Compound & Case & Method & Remark & Shortest bond from adsorbate Mo to surface Si [Å] & Shortest bond from adsorbate H to surface Si [Å] & Longest Mo-C bond length within the adsorbate [Å] & Longest C-C bond length within the adsorbate [Å] & Longest Mo-H bond length within the adsorbate [Å] \\
\hline
MoH2Cp2 adsorbed on Si-terminated tetragonal MoSi2(112) precovered with 7.3 H per nm² & lateral cell area: 1.65 nm² & rev-vdW-DF2 & the surface itself rearranges & 2.96 & 1.89 & 2.36 & 1.44 & 1.75 \\